Calculated properties

ThIr2Si2 (#139); PBEsol; PBEsol orientation-averaged coefficient of linear thermal expansion α at 300 K in the full quasiharmonic approximation 7.0 ×10⁻⁶ K⁻¹; fraction of the positive thermal expansion canceled by negative-Grüneisen modes at 300 K (PBEsol) 0.0 %
LiTi3N4 (#65); PBEsol, fully quasi-harmonic; PBEsol orientation-averaged coefficient of linear thermal expansion α at 300 K in the full quasiharmonic approximation 10.0 ×10⁻⁶ K⁻¹
TiMo3B4 (#38); PBEsol; PBEsol orientation-averaged coefficient of linear thermal expansion α at 300 K in the full quasiharmonic approximation 5.4 ×10⁻⁶ K⁻¹; fraction of the positive thermal expansion canceled by negative-Grüneisen modes at 300 K (PBEsol) 0.0 %
SmTcPO (#129); PBEsol, fully quasi-harmonic; PBEsol orientation-averaged coefficient of linear thermal expansion α at 300 K in the full quasiharmonic approximation 7.7 ×10⁻⁶ K⁻¹
NaCu4P2 (#136); PBEsol; PBEsol orientation-averaged coefficient of linear thermal expansion α at 300 K in the full quasiharmonic approximation 17.3 ×10⁻⁶ K⁻¹; fraction of the positive thermal expansion canceled by negative-Grüneisen modes at 300 K (PBEsol) 0.0 %; PBEsol Bα² (bulk modulus B at 0 K, mean linear CTE α at 300 K) 27.8 J/(m³ K²)
ErGa3 (#221); PBEsol; PBEsol orientation-averaged coefficient of linear thermal expansion α at 300 K in the full quasiharmonic approximation 19.6 ×10⁻⁶ K⁻¹; fraction of the positive thermal expansion canceled by negative-Grüneisen modes at 300 K (PBEsol) 0.0 %
Zr5Ir3N (P63/mcm); PBEsol; PBEsol orientation-averaged coefficient of linear thermal expansion α at 300 K in the full quasiharmonic approximation 9.3 ×10⁻⁶ K⁻¹; fraction of the positive thermal expansion canceled by negative-Grüneisen modes at 300 K (PBEsol) 0.0 %
ZrCuSiP (#129); PBEsol; PBEsol orientation-averaged coefficient of linear thermal expansion α at 300 K in the full quasiharmonic approximation 10.0 ×10⁻⁶ K⁻¹; fraction of the positive thermal expansion canceled by negative-Grüneisen modes at 300 K (PBEsol) 0.0 %
YThCTe (R3m); PBEsol, fully quasi-harmonic; PBEsol orientation-averaged coefficient of linear thermal expansion α at 300 K in the full quasiharmonic approximation 9.3 ×10⁻⁶ K⁻¹
PrMgAu2 (#194); PBEsol; PBEsol orientation-averaged coefficient of linear thermal expansion α at 300 K in the full quasiharmonic approximation 15.9 ×10⁻⁶ K⁻¹; fraction of the positive thermal expansion canceled by negative-Grüneisen modes at 300 K (PBEsol) 0.0 %; mismatch in average coefficient of linear thermal expansion (CLTE) at 300 K against a reference of 21 × 10⁻⁶/K (PBEsol) 6.5 ×10⁻⁶ K⁻¹
DyInPb2 (#123); PBEsol; PBEsol orientation-averaged coefficient of linear thermal expansion α at 300 K in the full quasiharmonic approximation 20.8 ×10⁻⁶ K⁻¹; fraction of the positive thermal expansion canceled by negative-Grüneisen modes at 300 K (PBEsol) 0.0 %; mismatch in average coefficient of linear thermal expansion (CLTE) at 300 K against a reference of 21 × 10⁻⁶/K (PBEsol) 2.6 ×10⁻⁶ K⁻¹
La(CN2)F (#63); PBEsol, fully quasi-harmonic; PBEsol orientation-averaged coefficient of linear thermal expansion α at 300 K in the full quasiharmonic approximation 17.2 ×10⁻⁶ K⁻¹
half-Heusler ZrIrAs; PBEsol, fully quasi-harmonic; PBEsol orientation-averaged coefficient of linear thermal expansion α at 300 K in the full quasiharmonic approximation 7.1 ×10⁻⁶ K⁻¹
Hf2Zr3Ir3H (P63/mcm); PBEsol; PBEsol orientation-averaged coefficient of linear thermal expansion α at 300 K in the full quasiharmonic approximation 10.3 ×10⁻⁶ K⁻¹; fraction of the positive thermal expansion canceled by negative-Grüneisen modes at 300 K (PBEsol) 0.0 %
ScRu2Si2 (#139); PBEsol; PBEsol orientation-averaged coefficient of linear thermal expansion α at 300 K in the full quasiharmonic approximation 7.2 ×10⁻⁶ K⁻¹; fraction of the positive thermal expansion canceled by negative-Grüneisen modes at 300 K (PBEsol) 2 %; absolute value of the mean linear thermal expansion coefficient at 300 K (PBEsol) 6.9 ×10⁻⁶ K⁻¹
CaCuSb (#189); PBEsol, fully quasi-harmonic; PBEsol orientation-averaged coefficient of linear thermal expansion α at 300 K in the full quasiharmonic approximation 25.4 ×10⁻⁶ K⁻¹
ScNb4GaSi3 (#4); PBEsol; PBEsol orientation-averaged coefficient of linear thermal expansion α at 300 K in the full quasiharmonic approximation 7.0 ×10⁻⁶ K⁻¹; fraction of the positive thermal expansion canceled by negative-Grüneisen modes at 300 K (PBEsol) 0.0 %
Zr2SnC MAX phase (P63/mmc); PBEsol, fully quasi-harmonic; PBEsol orientation-averaged coefficient of linear thermal expansion α at 300 K in the full quasiharmonic approximation 7.6 ×10⁻⁶ K⁻¹; vs measured: linear thermal expansion coefficient = 8.3 10⁻⁶/K (211 MAX phase, polycrystal, dilatometry)
alpha-Rh2As; PBEsol; PBEsol orientation-averaged coefficient of linear thermal expansion α at 300 K in the full quasiharmonic approximation 8.2 ×10⁻⁶ K⁻¹; fraction of the positive thermal expansion canceled by negative-Grüneisen modes at 300 K (PBEsol) 0.0 %
YbAuHg (#189); PBEsol; PBEsol orientation-averaged coefficient of linear thermal expansion α at 300 K in the full quasiharmonic approximation 19.3 ×10⁻⁶ K⁻¹; fraction of the positive thermal expansion canceled by negative-Grüneisen modes at 300 K (PBEsol) 4 %
CaPb3Te4 (#221); PBEsol, fully quasi-harmonic; PBEsol orientation-averaged coefficient of linear thermal expansion α at 300 K in the full quasiharmonic approximation 18.8 ×10⁻⁶ K⁻¹
inverse perovskite La3InN; PBEsol; PBEsol orientation-averaged coefficient of linear thermal expansion α at 300 K in the full quasiharmonic approximation 8.7 ×10⁻⁶ K⁻¹; degree of cancellation of the positive part of the thermal expansion by negative-γ phonon modes at 300 K with the PBEsol functional 0.0 %
Hf3Nb2Ge3C (P63/mcm); PBEsol; PBEsol orientation-averaged coefficient of linear thermal expansion α at 300 K in the full quasiharmonic approximation 7.3 ×10⁻⁶ K⁻¹; fraction of the positive thermal expansion canceled by negative-Grüneisen modes at 300 K (PBEsol) 0.0 %; mismatch between the PBEsol mean linear thermal expansion coefficient over 300–1000 K and 8 × 10⁻⁶ K⁻¹ 0.4 ×10⁻⁶ K⁻¹
Y2PaCH4 (#160); PBEsol, fully quasi-harmonic; PBEsol orientation-averaged coefficient of linear thermal expansion α at 300 K in the full quasiharmonic approximation 6.3 ×10⁻⁶ K⁻¹